Computed values

Q: What does r2SCAN-D4//ωB97X-D3(BJ) give for gaseous NbF4(OiPr) (name: tetrafluoro(isopropoxo)niobium) (remark: not checked against measurements; the ion is at best metastable)?
A: The adiabatic ionization energy is 9.87 eV.